rev-vdW-DF2 predicts that SiF3I on CsCl-structured RuSi(110), mixed Ru/Si termination has a zero-point energy change on adsorption of 0.01 eV, a net Bader charge on the adsorbate of 0.06 e, a work function change on adsorption (one adsorbate per 0.97 nm²) of -0.41 eV and a highest harmonic wavenumber of the adsorbate of 953 cm-1.
dielectric-dependent range-separated hybrid r2SCAN gives W on Pt's site in free-standing monolayer 1T-PtSe2 (remark: such values missed their lab check) a transition level above valence band (+1/0) of 1.00 eV, a transition level below conduction band (+1/0) of 1.48 eV, a transition level relative to the vacuum level (+1/0) of -5.45 eV, a transition level above valence band (0/-1) of 1.83 eV, a transition level below conduction band (0/-1) of 0.64 eV and a transition level relative to the vacuum level (0/-1) of -4.61 eV.
r2SCAN + SOC + Boltzmann transport with a constant relaxation time gives Hf3Cu4Si2 (P-62m) (r2SCAN structure) (remark: the same calculation in r2SCAN missed its lab check on Hall coefficients for a constant mean free path; the mean Hall coefficient's sign depends on the scattering that is assumed) an ordinary weak-field Hall coefficient at 295 K (negative if electron-like) (field along a) of -2.36 ×10⁻¹⁰ m³/C, an ordinary weak-field Hall coefficient at 295 K (negative if electron-like) (field along c) of 5.89 ×10⁻¹⁰ m³/C and an ordinary weak-field Hall coefficient at 295 K (negative if electron-like) (averaged over directions) of 0.394 ×10⁻¹⁰ m³/C.
one-shot HSE06 on r2SCAN+rVV10 orbitals and geometries predicts that a free-standing ZrO2 slab (parent phase: polar orthorhombic Pca21, orientation: (111), cation layers: 5) (polar axis c, 1×2 cell, with 3 × (F⁻ added on the positive face and O replaced by F on the negative face) per 92 Å² cell) (remark: not checked against measurements) has an energy of the crystal that it was cut from relative to the bulk monoclinic (P21/c) phase of 62.4 meV per cation and a change in ionisation energy from the bare film (from the bulk band edge, mean of both faces) of -0.53 eV.
PBEsol gives a 3-atom Rh cluster on Cu(111) (lowest form found, unreacted with the surface) (remark: the same calculation in r2SCAN+rVV10 missed its lab check) a binding energy per atom against isolated adatoms (positive if bound) of 0.83 eV, an energy to detach one atom as an isolated adatom of 1.45 eV, an energy per atom relative to the bulk metal of 1.67 eV and a binding energy per atom against free atoms (positive if bound) of 5.01 eV.
r2SCAN+rVV10 gives pyrrole adsorbed on amorphous Si3N4 with 4.3 NH2 and 4.3 NH per nm² (coverage 0.86 per nm², intact) (remark: not checked against measurements; one small patch, and a learned potential made the glass; the surface is metastable, as it has a lower form) an adsorption energy (negative if bound) of -0.79 eV.
harmonic transition-state theory on rev-vdW-DF2 predicts that *CH2CH(CH)O + *O → *CH2CH(C)O + *OH on Mo(321) (remark: this method missed its lab check on barriers) has a log10 of the forward rate constant in s⁻¹ (200 °C, per site at unit coverages) of -0.4, a log10 of the forward rate constant in s⁻¹ (300 °C, per site at unit coverages) of 2.0, a log10 of the forward rate constant in s⁻¹ (400 °C, per site at unit coverages) of 3.8 and a log10 of the backward rate constant in s⁻¹ (300 °C, per site at unit coverages) of 2.2.
HSE06 ΔSCF on r2SCAN+rVV10 geometries predicts that a surface O atom (bonded to Si, and to Hf of the adsorbate; 0.3 Å below the adsorbate-free surface's top heavy atom) beside the adsorbed product of the step O-HfCl3* + MeOH → O-HfCl2(OMe)* + HCl (earlier: HfCl4 binds at O-H and loses Cl as HCl) on hydroxylated α-cristobalite SiO2(101) (single silanols, 4.9 OH/nm²) (coverage 0.61 per nm²) (remark: its lab check passed, but had no case like this; the product may have lower forms) has a core-level O 1s binding energy (from the vacuum level of the adsorbate-free surface, calibrated to one measured line) of 537.09 eV and a core-level O 1s binding-energy shift (relative to the substrate's own line) of -0.86 eV.
r2SCAN-D4//ωB97X-D3(BJ) predicts that gaseous ZnI (name: zinc monoiodide) (remark: not checked against measurements; probably a little low, as the bonds to iodine come out too short) has a vertical electron affinity of 1.89 eV and an anion vertical detachment energy of 2.56 eV.
PBE0-D3(BJ)//ωB97X-D3(BJ) gives the GaF(OH)⁻ + F dissociation channel of electron attachment to an isolated GaF2(OH) molecule (remark: not checked against measurements) a thermochemical threshold energy at 0 K of 2.67 eV.
r2SCAN ΔSCF on HSE06 geometries predicts that a Si atom (bonded to 4 O at 1.60 to 1.65 Å; 4.8 Å into the amorphous SiO2 from the interface) in a stack of SiO2 film on the Ge(001) substrate (remark: atoms' shifts narrowly missed their lab check; one small model of the interface; the frozen core made Si's shifts 12% too large in test molecules) has a core-level Si 2p binding-energy shift (relative to the mean line inside the amorphous SiO2) of -0.12 eV.
r2SCAN + T-matrix gives bismuth substituting for zinc in wurtzite ZnO (P63mc) (charge +1) (remark: not checked against measurements; the defect's scattering is probably a little low; a weak resonance can come from the cell's size) a resonant phonon-scattering frequency of 1.4 THz.
transition-state theory on HSE06-D3(BJ)//r2SCAN+rVV10 with a ωB97M-V cluster correction predicts that the reaction NH3(g) → NH2* + H* (dissociative adsorption) at the two atoms of one dimer (bare Si and bare Si) on otherwise H-covered Si(001)-2×1 (2.36 nm² cell) (remark: r2SCAN+rVV10 missed its lab check on barriers) has a log10 of the rate of crossing the barrier in s⁻¹ (from the gas at 1 Torr, per free site, 800 °C) of 4.6, a log10 of the rate of crossing the barrier in s⁻¹ (from the gas at 1 Torr, per free site, 1000 °C) of 4.3, a log10 of the rate constant of crossing the barrier in s⁻¹ (from the adsorbed state, 400 °C) of 6.3, a log10 of the rate constant of crossing the barrier in s⁻¹ (from the adsorbed state, 600 °C) of 7.8, a log10 of the rate constant of crossing the barrier in s⁻¹ (from the adsorbed state, 800 °C) of 8.8 and a log10 of the rate constant of crossing the barrier in s⁻¹ (from the adsorbed state, 1000 °C) of 9.4.
rev-vdW-DF2 predicts that CCHCHCCHC(C)O/Rh(211) has a shortest bond from adsorbate C to surface Rh of 1.95 Å, a shortest bond from adsorbate O to surface Rh of 2.11 Å, a longest C-C bond length within the adsorbate of 1.48 Å and a C-O bond length within the adsorbate of 1.30 Å.
PBEsol gives a 2-atom Ir cluster on W(110) (unreacted with the surface) (remark: the same calculation in r2SCAN+rVV10 missed its lab check) an energy of the heaped or upright form less the flat-lying form of 4.86 eV.
r2SCAN predicts that the carbon–oxygen complex (C_Si–O_i) in 4H-SiC (P63mc) (4H polytype, charge 0, C1 symmetry, local vibrational mode: the 3rd highest of 6, mostly of atoms other than the defect's O and C, in a phonon gap) (remark: its lab check passed, but had no case like this) has a harmonic wavenumber of 702 cm-1.